First-principles data

Calculations on Li2InGa4 (space group C2/m) with PBEsol yield a mean distance between the lithium site and the 10 closest atoms of 2.826 Å.